First-principles data

We ran LAK on r2SCAN geometries on an O atom (bonded to 1 In and 2 Ga; 2.62 Å from the defect) at interstitial H (charge -1; as H on metal; nearest metals In at 1.8 Å, In at 2.0 Å, Ga at 2.7 Å, Ga at 2.9 Å and Ga at 3.0 Å) in amorphous In-Ga oxide (In:Ga = 1:2) (remark: such values missed their lab check; a learned potential made the glass; usually not the lowest form at this charge) and found that its ¹⁷O C_Q is 4.10 MHz.
We ran HSE06 on r2SCAN geometries on an O atom (bonded to 4 Zn; 3.38 Å from the defect) at an O vacancy holding one H (charge +1; as H on metal; the missing O was bonded to 5 Zn; nearest metals Zn at 2.1 Å, Zn at 2.1 Å, Zn at 2.4 Å, Zn at 2.4 Å and Zn at 2.8 Å) in gallium zinc oxide (amorphous, 1 Ga per 5 Zn) (remark: such values missed their lab check; a learned potential made the glass) and found that its ¹⁷O C_Q is 2.06 MHz.
When an O atom (of a hydroxyl; neighbours In at 2.24 Å (which has 5 O), In at 2.33 Å (6 O), In at 2.34 Å (6 O); H at 0.971 Å; 0.97 Å from the defect) at interstitial H (charge -1; as a hydroxyl; nearest metals In at 2.5 Å, In at 2.6 Å, In at 2.6 Å, In at 2.7 Å and In at 3.0 Å) in glassy In2O3 is calculated with DFT-r2SCAN (remark: such values missed their lab check; a learned potential made the glass; it may ionize in a larger cell; metals trap two of the electrons, and in HSE06 such forms are almost never as stable as charge +1; includes a lasting rearrangement of the glass), the ¹⁷O C_Q is -5.31 MHz and the EFG tensor asymmetry is 0.30.
We ran HSE06 on r2SCAN geometries on an O atom (bonded to 3 In and 1 Zn at 1.99 to 2.29 Å) in indium zinc oxide (amorphous, 1 In per 1 Zn) (defect-free, quenched sample 5) (remark: such values missed their lab check; a learned potential made the glass) and found that its ¹⁷O C_Q is 3.00 MHz.
We ran DFT-r2SCAN on an O atom (bonded to 3 Ga at 1.82 to 1.92 Å) (the higher in coupling of 2 such) in amorphous In-Ga oxide (In:Ga = 1:5) (defect-free, quenched sample 8) (remark: such values missed their lab check; a learned potential made the glass) and found that its ¹⁷O C_Q is 5.33 MHz and its EFG tensor asymmetry is 0.39.
We ran HSE06 on r2SCAN geometries on an O atom (bonded to 4 In; to 3 In without the defect; 2.67 Å from the defect) at an O vacancy holding two H (charge 0; as two H on metals; the missing O was bonded to 2 In and 1 Ga; nearest metals Ga at 1.9 Å, In at 2.0 Å, In at 2.1 Å, In at 3.4 Å and In at 3.8 Å) in indium gallium oxide (amorphous, 2 In per 1 Ga) (remark: such values missed their lab check; a learned potential made the glass; the structure isn't a minimum in HSE06; includes a lasting rearrangement of the glass) and found that its ¹⁷O C_Q is 2.59 MHz.
We ran HSE06 on r2SCAN geometries on an O atom (bonded to 3 In and 1 Zn; to 4 In without the defect; 3.84 Å from the defect) at two interstitial H from a split H2 (charge 0; as one H on metal and a hydroxyl; the metals nearest to either H are Zn at 1.6 Å, Zn at 1.9 Å, Ga at 2.3 Å, Zn at 2.5 Å and In at 2.7 Å) in amorphous 3:1:2 indium-gallium-zinc oxide (remark: such values missed their lab check; a learned potential made the glass; includes a lasting rearrangement of the glass) and found that its ¹⁷O C_Q is 2.59 MHz.
When an O atom (bonded to 1 In and 2 Ga; to 1 In and 3 Ga without the defect; 3.96 Å from the defect) at interstitial H (charge +1; as a hydroxyl; nearest metals Ga at 2.4 Å, Ga at 2.6 Å, In at 2.7 Å, Ga at 2.8 Å and Ga at 3.0 Å) in amorphous 2:3:1 indium-gallium-zinc oxide is calculated with DFT-r2SCAN (remark: such values missed their lab check; a learned potential made the glass), the ¹⁷O C_Q is 3.32 MHz and the EFG tensor asymmetry is 0.43.
We ran HSE06 on r2SCAN geometries on an O atom (bonded to 4 In; 2.94 Å from the defect) at an O vacancy (charge +2; the missing O was bonded to 2 In and 2 Zn; nearest metals Zn at 2.1 Å, In at 2.2 Å, In at 2.6 Å, Zn at 2.8 Å and Zn at 3.1 Å) in amorphous 5:1:6 indium-gallium-zinc oxide (remark: such values missed their lab check; a learned potential made the glass) and found that its ¹⁷O C_Q is 4.87 MHz.
We ran LAK on r2SCAN geometries on an O atom (bonded to 2 In and 1 Zn; to 2 In and 2 Zn without the defect; 2.32 Å from the defect) at an O vacancy with one H 4.0 Å away (charge -1; as H on metal; the missing O was bonded to 2 In and 1 Ga; the metals nearest to the vacant site are Zn at 1.7 Å, In at 2.0 Å, In at 2.5 Å, Zn at 3.0 Å and Ga at 3.5 Å) in a-InGaZnO4 (cooling rate 270 K/ps) (remark: such values missed their lab check; a learned potential made the glass; it may ionize in a larger cell; metals trap two of the electrons, and in HSE06 such forms are almost never as stable as charge +1) and found that its ¹⁷O C_Q is 5.88 MHz.
We ran DFT-r2SCAN on an O atom (bonded to 4 Zn; 3.06 Å from the defect) at an O vacancy holding one H (charge +1; as H on metal; the missing O was bonded to 1 In and 3 Zn; nearest metals Zn at 1.9 Å, Zn at 1.9 Å, In at 2.4 Å, Zn at 2.8 Å and In at 3.0 Å) in indium zinc oxide (amorphous, 1 In per 2 Zn) (remark: such values missed their lab check; a learned potential made the glass; includes a lasting rearrangement of the glass) and found that its ¹⁷O C_Q is 1.71 MHz and its EFG tensor asymmetry is 0.56.
We ran HSE06 on r2SCAN geometries on an O atom (neighbours Zn at 1.95 Å (which has 4 O), Ga at 2.02 Å (4 O), In at 2.18 Å (5 O), Zn at 2.23 Å (4 O); 2.81 Å from the defect) at an O vacancy holding one H (charge +1; as H on metal; the missing O was bonded to 1 Ga and 3 Zn; nearest metals Zn at 2.0 Å, Zn at 2.2 Å, Ga at 2.3 Å, Zn at 2.7 Å and Zn at 3.3 Å) in amorphous 2:1:2 indium-gallium-zinc oxide (remark: such values missed their lab check; a learned potential made the glass) and found that its ¹⁷O C_Q is 3.97 MHz and its EFG tensor asymmetry is 0.66.
We ran DFT-r2SCAN on an O atom (bonded to 1 Ga and 3 Zn at 1.90 to 2.09 Å) in amorphous In-Ga-Zn oxide (In:Ga:Zn = 1:3:6) (defect-free, quenched sample 5) (remark: such values missed their lab check; a learned potential made the glass; the sign means little, as η is near 1) and found that its ¹⁷O C_Q is 2.61 MHz and its EFG tensor asymmetry is 0.99.
We ran DFT-r2SCAN on an O atom (bonded to 2 Ga and 1 Zn; 3.99 Å from the defect) at interstitial H (charge -1; as a hydroxyl; nearest metals Ga at 2.5 Å, Zn at 2.6 Å, Zn at 2.8 Å, Zn at 2.8 Å and Ga at 3.1 Å) in gallium zinc oxide (amorphous, 1 Ga per 1 Zn) (remark: such values missed their lab check; a learned potential made the glass; metals trap two of the electrons; includes a lasting rearrangement of the glass) and found that its ¹⁷O C_Q is 4.58 MHz and its EFG tensor asymmetry is 0.33.
When an O atom (bonded to 1 In and 2 Ga; 2.30 Å from the defect) at interstitial H (charge -1; as a hydroxyl; nearest metals Ga at 2.4 Å, In at 2.5 Å, In at 2.6 Å, Ga at 2.9 Å and In at 3.1 Å) in amorphous 3:1:1 indium-gallium-zinc oxide is calculated with HSE06 on r2SCAN geometries (remark: such values missed their lab check; a learned potential made the glass; it may ionize in a larger cell; metals trap two of the electrons, and in HSE06 such forms are almost never as stable as charge +1; includes a lasting rearrangement of the glass), the ¹⁷O C_Q is 6.50 MHz.
We ran LAK on r2SCAN geometries on an O atom (bonded to 2 In and 1 Ga; 2.66 Å from the defect) at an O vacancy holding one H (charge -1; as H on metal; the missing O was bonded to 1 In, 2 Ga and 1 Zn; nearest metals Ga at 1.8 Å, In at 1.9 Å, Ga at 2.3 Å, Zn at 2.3 Å and Ga at 3.5 Å) in amorphous In-Ga-Zn oxide (In:Ga:Zn = 3:2:1) (remark: such values missed their lab check; a learned potential made the glass; metals trap two of the electrons, and in HSE06 such forms are almost never as stable as charge +1) and found that its ¹⁷O C_Q is 4.96 MHz.
When an O atom (bonded to 2 In and 2 Zn; 3.13 Å from the defect) at an O vacancy (charge +2; the missing O was bonded to 2 In and 2 Zn; nearest metals Zn at 1.8 Å, In at 2.6 Å, Zn at 2.6 Å, In at 2.7 Å and In at 3.4 Å) in amorphous 2:1:3 indium-gallium-zinc oxide is calculated with LAK on r2SCAN geometries (remark: such values missed their lab check; a learned potential made the glass; includes a lasting rearrangement of the glass), the ¹⁷O C_Q is -1.47 MHz.
We ran HSE06 on r2SCAN geometries on an O atom (bonded to 2 Ga and 1 Zn at 1.82 to 2.03 Å) (the higher in coupling of 2 such) in gallium zinc oxide (amorphous, 2 Ga per 1 Zn) (defect-free, quenched sample 3) (remark: such values missed their lab check; a learned potential made the glass) and found that its ¹⁷O C_Q is 5.86 MHz.
When an O atom (bonded to 2 In and 2 Zn; 2.62 Å from the defect) at interstitial H (charge -1; as a hydroxyl; nearest metals Zn at 2.2 Å, In at 2.4 Å, Zn at 2.4 Å, Zn at 2.7 Å and Zn at 3.0 Å) in amorphous In-Ga-Zn oxide (In:Ga:Zn = 1:1:2) is calculated with DFT-r2SCAN (remark: such values missed their lab check; a learned potential made the glass; it may ionize in a larger cell; metals trap two of the electrons, and in HSE06 such forms are almost never as stable as charge +1), the ¹⁷O C_Q is -2.00 MHz and the EFG tensor asymmetry is 0.74.
We ran DFT-r2SCAN on an O atom (bonded to 3 Ga at 1.83 to 2.00 Å) (the lower in coupling of 2 such) in amorphous Ga2O3 (defect-free, quenched sample 7) (remark: such values missed their lab check; a learned potential made the glass; the sign means little, as η is near 1) and found that its ¹⁷O C_Q is -4.12 MHz and its EFG tensor asymmetry is 1.
When an O atom (bonded to 2 Ga and 1 Zn; 3.01 Å from the defect) at an O vacancy with one H 2.2 Å away (charge -1; as H on metal; the missing O was bonded to 2 Ga and 1 Zn; the metals nearest to the vacant site are Ga at 1.6 Å, Ga at 1.7 Å, Zn at 2.4 Å, Ga at 3.0 Å and Ga at 3.1 Å) in gallium zinc oxide (amorphous, 5 Ga per 1 Zn) is calculated with LAK on r2SCAN geometries (remark: such values missed their lab check; a learned potential made the glass; metals trap two of the electrons), the ¹⁷O C_Q is 4.90 MHz.
When an O atom (bonded to 1 Ga and 3 Zn; 3.35 Å from the defect) at an O vacancy (charge 0; the missing O was bonded to 1 Ga and 3 Zn; nearest metals Zn at 1.6 Å, Zn at 1.7 Å, Ga at 1.8 Å, Zn at 2.3 Å and Zn at 3.5 Å) in gallium zinc oxide (amorphous, 1 Ga per 2 Zn) is calculated with HSE06 on r2SCAN geometries (remark: such values missed their lab check; a learned potential made the glass), the ¹⁷O C_Q is 2.47 MHz.
When an O atom (bonded to 2 Ga and 1 Zn; 3.32 Å from the defect) at interstitial H (charge -1; as a hydroxyl; nearest metals Ga at 2.5 Å, In at 2.7 Å, In at 2.8 Å, In at 3.2 Å and Ga at 3.2 Å) in amorphous 1:4:1 indium-gallium-zinc oxide is calculated with LAK on r2SCAN geometries (remark: such values missed their lab check; a learned potential made the glass; metals trap two of the electrons, and in HSE06 such forms are almost never as stable as charge +1), the ¹⁷O C_Q is 3.57 MHz.
We ran HSE06 on r2SCAN geometries on an O atom (bonded to 3 In and 1 Zn; 3.42 Å from the defect) at interstitial H (charge -1; as H on metal; nearest metals Zn at 1.7 Å, In at 1.9 Å, Zn at 2.8 Å, Zn at 3.0 Å and Zn at 3.4 Å) in indium zinc oxide (amorphous, 2 In per 1 Zn) (remark: such values missed their lab check; a learned potential made the glass; usually not the lowest form at this charge; includes a lasting rearrangement of the glass; the sign means little, as η is near 1) and found that its ¹⁷O C_Q is 2.86 MHz.